{"formula": "MoTe2", "sg": "R3m", "case": "temperature: 900, bands: hse06", "xc": "Boltzmann transport with scattering in proportion to the density of states (r2SCAN's bands fitted to HSE06's, with spin-orbit coupling)", "S (undoped, T = 900 K, τ⁻¹ ∝ DOS) [μV/K]": -369}